Calculated properties

Crystal & Symmetry & System & Theory & Remark & Result \\
\hline
monoclinic Al$_{2}$Sr$_{3}$As$_{4}$ & C2/c & $\mathrm{Tm_{Sr}}$ defect, 4e (0, 0.1, 0.25), under optimal growth conditions for forming this defect & r2SCAN+rVV10 with HSE06 band edges & - & formation energy with Fermi level at valence band top (charge +1) -0.19 eV; formation energy with Fermi level at valence band top (charge 0) 1.55 eV \\
cubic ZnRh$_{2}$Ge & Fm$\bar{3}$m & (111)-oriented surface, top layer half a plane of Zn, then Rh & r2SCAN & - & work function 4.23 eV \\
Mg4PdPt2Ag & R-3m & (10-11) surface, ending in Mg over Pt, Mg and Pd and, on the other side, ending in Ag over Mg & r2SCAN & - & mean surface energy 1.37 J/m²; mean tensile surface stress averaged over directions 1.4 N/m \\
Cu2SiSeS2 & Imm2 & P on Si's site & r2SCAN with HSE06 band edges & - & transition level above valence band (+1/0) 0.50 eV; transition level below conduction band (+1/0) 0.77 eV; transition level above valence band (0/-1) 0.88 eV; transition level below conduction band (0/-1) 0.39 eV \\
orthorhombic In$_{2}$Ca$_{3}$P$_{4}$ & Pnnm & (110)-oriented surface, top layer P, then In, Ca and P & r2SCAN & - & surface energy 0.74 J/m² \\
orthorhombic Cu$_{12}$Sb$_{3}$AsS$_{16}$ & Amm2 & (100)-oriented surface, top layer CuSbS$_{2}$, then S, 2 Cu, S, CuSbS$_{2}$ and Cu$_{2}$S$_{2}$ & r2SCAN & - & work function 5.36 eV \\
dolomite-type MgSnB$_{2}$O$_{6}$ & - & (10$\bar{1}$4)-oriented surface, top layer 2 O, then MgSnB$_{2}$O$_{2}$ & r2SCAN & - & calculated gap at face 3.10 eV \\
monoclinic Y$_{2}$C$_{3}$N$_{6}$ & C2/m & - & r2SCAN & - & energy above hull 0.0 meV/atom; cohesive energy 6.37 eV/atom; density 3.53 g/cm³ \\
monoclinic Hf$_{3}$Sr$_{2}$O$_{8}$ & C2/m & (110)-oriented surface, top layer O, then O and Sr, from the bulk band edges & HSE06 & - & ionization energy 6.88 eV \\
Ge0.938Ag0.062S & Pnma & random alloy & r2SCAN+rVV10 & - & mean nearest neighbour distances (Ge–S) 2.41 Å; mean nearest neighbour distances (Ag–S) 2.67 Å \\
hexagonal GeO$_{2}$ & - & $\mathrm{Si_{Ge}}$-$\mathrm{Y_{Ge}}$ pair & r2SCAN & Si_Ge–Y_Ge can rearrange into a lower defect & transition level above valence band (0/-1) 1.01 eV \\
monoclinic Sn$_{2}$Zn$_{2}$As$_{3}$P & C2 & $\mathrm{Vac_{Sn}}$ defect, in the growth limit that most favours this defect & r2SCAN+rVV10 with HSE06 band edges & - & formation energy with Fermi level at valence band top (charge -4) 6.56 eV \\
rhombohedral Ge$_{2}$TeSe & R3m & $\mathrm{N_{Te}}$ defect, in the growth limit that most favours this defect & r2SCAN+rVV10 with HSE06 band edges & - & formation energy with Fermi level at valence band top (charge 0) 2.17 eV; formation energy with Fermi level at valence band top (charge -1) 2.18 eV \\
monoclinic CaP$_{2}$O$_{6}$ & Cc & $\mathrm{N_{O}}$ defect, Wyckoff site 4a, x = 0.11, y = 0.1, z = 0.54 & r2SCAN with HSE06 band edges & - & zero phonon line (electron capture at charge 0) 5.03 eV; relaxation energy (electron capture at charge 0) 1.36 eV; mean phonon energy (electron capture at charge 0) 91 meV; lower bound on the Huang Rhys factor (electron capture at charge 0) 14.8; classical barrier to nonradiative capture (electron capture at charge 0) 2.49 eV; emission peak if radiative (electron capture at charge 0) 3.68 eV \\
InGa3N4 & P-43m & N on Ga's site & r2SCAN with HSE06 band edges & - & transition level above valence band (+2/0) 0.92 eV; transition level below conduction band (+2/0) 1.22 eV; transition level above valence band (0/-1) 1.97 eV; transition level below conduction band (0/-1) 0.17 eV \\
BaAg2MgV2O8 & P-3 & Si on V's site & r2SCAN with HSE06 band edges & further charges may be stable & transition level above valence band (0/-1) 1.08 eV; transition level below conduction band (0/-1) 3.35 eV \\
cubic BAs & F-43m & Be on B's site next to Be on B's site & HSE06 & - & binding energy (positive if they attract) (Fermi level at the valence band's top) 0.15 eV; binding energy (positive if they attract) (Fermi level at mid-gap) -0.44 eV; binding energy (positive if they attract) (Fermi level at the conduction band's bottom) -0.44 eV; binding energy (positive if they attract) (between neutral defects) 0.15 eV \\
rhombohedral Sr$_{2}$OCN$_{2}$ & R$\bar{3}$m & $\mathrm{Ho_{Sr}}$ defect, in the growth limit that most favours this defect & r2SCAN with HSE06 band edges & further charges may be stable & formation energy with Fermi level in mid gap 0.07 eV \\
triclinic C$_{16}$H$_{34}$Cu$_{2}$N$_{8}$O$_{2}$PtS$_{4}$ & P$\bar{1}$ & - & r2SCAN+rVV10 & - & formation energy -0.13 eV per atom \\
ferroelectric LiNbO3 & R3c & Cu on Nb's site & r2SCAN with HSE06 band edges & further charges may be stable & emission width at 300 K (hole capture at charge -3) 0.58 eV \\
orthorhombic AlInN$_{2}$ & Pna2$_{1}$ & $\mathrm{N_{In}}$ defect & DD-RSH-CAM & - & transition level above valence band (+2/0) 1.48 eV; transition level below conduction band (+2/0) 1.71 eV; transition level above valence band (0/-1) 2.85 eV; transition level below conduction band (0/-1) 0.33 eV; transition level above valence band (-1/-2) 3.10 eV; transition level below conduction band (-1/-2) 0.08 eV \\
orthorhombic ZnBaCl$_{4}$ & Pbcn & (001)-oriented surface, top layer Cl, then Cl and BaZn, from the bulk band edges & HSE06 & - & electron affinity 2.43 eV \\
Ba3Sn5 & Cmcm & (111) surface, ending in Ba over Ba and Sn & r2SCAN & - & outer atoms move out from slab middle (Ba) -0.31 Å \\
orthorhombic Cu$_{2}$SiO$_{3}$ & Imm2 & (100)-oriented surface, top layer Cu$_{2}$SiO$_{3}$, then Cu$_{2}$SiO$_{3}$, from the bulk band edges & HSE06 & - & ionization energy 6.98 eV \\